Computed values

[GGA-PBEsol] ZnZr₆P₂ (P6̄2m, no. 189): elastic stiffness constant C33 = 193.4 GPa, elastic stiffness constant C44 = 81.25 GPa, Poisson's ratio (Hill) = 0.286, polycrystalline longitudinal sound velocity = 5.778 km s⁻¹, polycrystalline transverse sound velocity = 3.164 km s⁻¹, Debye temperature from elastic constants = 396.4 K
[HSEsol] AuPt (P4/nmm, no. 129), 4:4 superlattice: calculated band-gap energy = 0.00 eV; vs expt.: Au0.5Pt0.5 (alloy): band gap = 0 eV (metallic, no gap)
[DFT-LDA] Co₃AlGe₂ (P6/mmm, no. 191): D(E) averaged from about 0.2 eV below to about 0.2 eV above EF = 0.700 states/eV per atom, maximum atom-resolved spin moment = 0.000 μ_B
[PET-MAD-S 1.6 (machine-learned potential)] MgRb₂I₄ (I4/mmm, no. 139): VRH shear modulus G = 6.81 GPa, Hill-averaged Young's modulus = 17.41 GPa, elastic stiffness constant C11 = 25.05 GPa, elastic stiffness constant C12 = 5.15 GPa, elastic stiffness constant C13 = 8.33 GPa, elastic stiffness constant C33 = 24.44 GPa
[PET-MAD-S 1.6 (machine-learned potential)] In₅PAs₂Sb₂ (Imm2, no. 44): Debye temperature from elastic constants = 220.2 K
[r2SCAN+D3(BJ)] In₂Sb₂Te₃Se₃ (Pm, no. 6): ΔHf = -0.35 eV per atom
[HSE06+D3(BJ)] GaAgP₂Se₂S₄ (P1, no. 1): average volume per atom = 20.6 Å³ per atom
[evGW@r2SCAN] PtZrS₂Se₂ (C2/m, no. 12): calculated band-gap energy = 1.18 eV
[HSE] ZnPd₅Nb (P4/mmm, no. 123): average volume per atom = 15.6 Å³ per atom
[r²SCAN] AlRh₂Ti (P4/mmm, no. 123): average volume per atom = 14.1 Å³ per atom
[PET-OMat-S (machine-learned potential)] CaPt3Si (I4mm): incompressibility = 135 GPa
[r²SCAN] IrCo4 (R-3m): average volume per atom = 11.9 Å³ per atom
[GGA-PBEsol] ZnBeTe₂ (Pmc2₁, no. 26) (remark: doubtful): effective mass of electrons = 0.31 m₀
[TPSS] MgAs4 (P21/c): ΔHf = -0.26 eV per atom; vs expt.: MgAs4 (P41212): formation enthalpy = -126 kJ/mol (298 K)
[DFT-LDA] NiZn₂ScB (P4/mmm, no. 123) (remark: doubtful: it includes the strain energy of another functional's geometry): ΔHf = -0.13 eV per atom
[HSE] AuBa₂P (Fm3̄m, no. 225): calculated band-gap energy = 1.05 eV
[vdW-DF-C09] AlInCu₂O₄ (P2/m, no. 10): calculated lowest direct bandgap = 1.075 eV
[DFT-LDA] skippenite (Bi₂Se₂Te), -1.5% equibiaxial strain in (0001): softest optical mode frequency at q = 0 (negative if unstable) = 46.19 cm-1
[GGA-PBEsol] Na2InAlSe4 (I-4): hole effective mass (harmonic mean over directions) = 0.549 m₀, VRH shear modulus G = 7.95 GPa, Hill-averaged Young's modulus = 21.65 GPa, elastic stiffness constant C11 = 56.64 GPa, elastic stiffness constant C12 = 24.44 GPa
[r2SCAN+SOC] AlPdPt₂ (Fmmm, no. 69): D(E) averaged from about 0.4 eV below to about 0.4 eV above EF = 0.539 states/eV per atom
[HSE] Al₂Fe₂La₂C (C2/m, no. 12), +1.6% equibiaxial strain in (001), other strain components zero (remark: without LO-TO splitting): maximum zone-center phonon frequency (no LO-TO splitting) = 802 cm-1
[TM] AuLiZn₆Pt₄ (I4/mmm, no. 139): calculated band-gap energy = 0.00 eV
[r²SCAN] Mg3ZnSe4 (Amm2), -1% biaxial strain in the (010) plane (remark: without LO-TO splitting): maximum zone-center phonon frequency (no LO-TO splitting) = 320 cm-1
[r²SCAN] Hg₂GeTe₄ (I4̄, no. 82), [001], [100] shear strain component = +2.25%: ΔE vs. the undeformed cell = 0.944 meV per atom, stress in shear = 0.403 GPa